Calculated properties

When TbPaSe4 (space group #12) is calculated with r2SCAN+rVV10, the mean Bader basin volume V_Bader of Tb is 17.1 Å^3, the mean Bader basin volume V_Bader of Pa is 20.0 Å^3 and the mean Bader basin volume V_Bader of Se is 36.0 Å^3.
We ran r²SCAN on NaTl2SbO6 (space group R3) and found that its mean Bader basin volume V_Bader of Na is 7.7 Å^3, its mean Bader basin volume V_Bader of Tl is 16.7 Å^3, its mean Bader basin volume V_Bader of Sb is 9.2 Å^3 and its mean Bader basin volume V_Bader of O is 13.9 Å^3.
When CrMn2AlC (space group P4/mmm) is calculated with r²SCAN, the mean Bader basin volume V_Bader of Cr is 12.2 Å^3, the mean Bader basin volume V_Bader of Mn is 12.3 Å^3, the mean Bader basin volume V_Bader of Al is 13.5 Å^3 and the mean Bader basin volume V_Bader of C is 10.1 Å^3.
We ran r²SCAN on Cs2KGa9 (space group #119) and found that its mean Bader basin volume V_Bader of Cs is 33.8 Å^3, its mean Bader basin volume V_Bader of K is 21.7 Å^3 and its mean Bader basin volume V_Bader of Ga is 23.7 Å^3.
We ran r²SCAN on Ti10AuSn6 (space group P-31m) and found that its mean Bader basin volume V_Bader of Ti is 12.7 Å^3, its mean Bader basin volume V_Bader of Au is 26.4 Å^3 and its mean Bader basin volume V_Bader of Sn is 28.2 Å^3.
When Er(IO3)3·2H2O (space group P-1) is calculated with r2SCAN+rVV10, the mean Bader basin volume V_Bader of Er is 12.1 Å^3, the mean Bader basin volume V_Bader of H is 1.7 Å^3, the mean Bader basin volume V_Bader of I is 16.8 Å^3 and the mean Bader basin volume V_Bader of O is 14.7 Å^3.
We ran r2SCAN+rVV10 on La5GeS5 (space group #12) and found that its mean Bader basin volume V_Bader of La is 22.5 Å^3, its mean Bader basin volume V_Bader of Ge is 34.4 Å^3 and its mean Bader basin volume V_Bader of S is 33.5 Å^3.
We ran r²SCAN on Ba2Mg16Zn (space group #160) and found that its mean Bader basin volume V_Bader of Ba is 32.0 Å^3, its mean Bader basin volume V_Bader of Mg is 24.0 Å^3 and its mean Bader basin volume V_Bader of Zn is 36.9 Å^3.
We ran r2SCAN+rVV10 on Ag2ZnSnTe3S (space group Cm) and found that its mean Bader basin volume V_Bader of Ag is 24.0 Å^3, its mean Bader basin volume V_Bader of Zn is 16.3 Å^3, its mean Bader basin volume V_Bader of Sn is 24.4 Å^3, its mean Bader basin volume V_Bader of Te is 38.8 Å^3 and its mean Bader basin volume V_Bader of S is 27.2 Å^3.
When Sr4Pt2Au (space group #166) is calculated with r²SCAN, the mean Bader basin volume V_Bader of Sr is 20.9 Å^3, the mean Bader basin volume V_Bader of Pt is 43.8 Å^3 and the mean Bader basin volume V_Bader of Au is 32.2 Å^3.
When Mg3PdGa12 (space group #123) is calculated with r²SCAN, the mean Bader basin volume V_Bader of Mg is 6.3 Å^3, the mean Bader basin volume V_Bader of Pd is 18.4 Å^3 and the mean Bader basin volume V_Bader of Ga is 20.0 Å^3.
When Ti2Ta3B6 (space group #65) is calculated with r²SCAN, the mean Bader basin volume V_Bader of Ti is 9.0 Å^3, the mean Bader basin volume V_Bader of Ta is 13.0 Å^3 and the mean Bader basin volume V_Bader of B is 9.5 Å^3.
When K2CaZr(C2O4)4·8H2O (space group #82) is calculated with r2SCAN+rVV10, the mean Bader basin volume V_Bader of K is 19.5 Å^3, the mean Bader basin volume V_Bader of Ca is 11.4 Å^3, the mean Bader basin volume V_Bader of Zr is 9.8 Å^3, the mean Bader basin volume V_Bader of H is 2.1 Å^3, the mean Bader basin volume V_Bader of C is 5.4 Å^3 and the mean Bader basin volume V_Bader of O is 17.2 Å^3.
We ran r²SCAN on ordered BaSn0.5Ge0.5 (space group #38) and found that its mean Bader basin volume V_Bader of Ba is 32.2 Å^3, its mean Bader basin volume V_Bader of Sn is 42.6 Å^3 and its mean Bader basin volume V_Bader of Ge is 39.2 Å^3.
When KIn2F7 (space group #71) is calculated with r²SCAN, the mean Bader basin volume V_Bader of K is 20.3 Å^3, the mean Bader basin volume V_Bader of In is 10.7 Å^3 and the mean Bader basin volume V_Bader of F is 14.9 Å^3.
We ran r²SCAN on KGaH2 (space group #62) and found that its mean Bader basin volume V_Bader of K is 22.1 Å^3, its mean Bader basin volume V_Bader of Ga is 21.2 Å^3 and its mean Bader basin volume V_Bader of H is 13.9 Å^3.
When Rb3CoRh2S6 (space group #12) is calculated with r²SCAN, the mean Bader basin volume V_Bader of Rb is 24.3 Å^3, the mean Bader basin volume V_Bader of Co is 10.1 Å^3, the mean Bader basin volume V_Bader of Rh is 15.0 Å^3 and the mean Bader basin volume V_Bader of S is 22.2 Å^3.
We ran r²SCAN on YMnCo (space group #74) and found that its mean Bader basin volume V_Bader of Y is 15.7 Å^3, its mean Bader basin volume V_Bader of Mn is 17.1 Å^3 and its mean Bader basin volume V_Bader of Co is 18.4 Å^3.
We ran r²SCAN on SrAl(PO4)2 (space group P-3m1) and found that its mean Bader basin volume V_Bader of Sr is 16.8 Å^3, its mean Bader basin volume V_Bader of Al is 3.1 Å^3, its mean Bader basin volume V_Bader of P is 2.7 Å^3 and its mean Bader basin volume V_Bader of O is 15.4 Å^3.
We ran r2SCAN+rVV10 on Fr2PoCl6 (space group #225) and found that its mean Bader basin volume V_Bader of Fr is 41.0 Å^3, its mean Bader basin volume V_Bader of Po is 18.2 Å^3 and its mean Bader basin volume V_Bader of Cl is 32.5 Å^3.
When CrMnRhSi (space group F-43m) is calculated with r²SCAN, the mean Bader basin volume V_Bader of Cr is 10.8 Å^3, the mean Bader basin volume V_Bader of Mn is 10.2 Å^3, the mean Bader basin volume V_Bader of Rh is 16.8 Å^3 and the mean Bader basin volume V_Bader of Si is 13.2 Å^3.
When K3Ag2PdF9 (space group #164) is calculated with r²SCAN, the mean Bader basin volume V_Bader of K is 20.7 Å^3, the mean Bader basin volume V_Bader of Ag is 15.8 Å^3, the mean Bader basin volume V_Bader of Pd is 11.8 Å^3 and the mean Bader basin volume V_Bader of F is 15.2 Å^3.
We ran r²SCAN on TaPd2Au6 (space group #12) and found that its mean Bader basin volume V_Bader of Ta is 12.8 Å^3, its mean Bader basin volume V_Bader of Pd is 15.7 Å^3 and its mean Bader basin volume V_Bader of Au is 17.9 Å^3.
When Hg3ZnSe4 (space group I-42m) is calculated with r2SCAN+rVV10, the mean Bader basin volume V_Bader of Hg is 26.8 Å^3, the mean Bader basin volume V_Bader of Zn is 15.0 Å^3 and the mean Bader basin volume V_Bader of Se is 30.5 Å^3.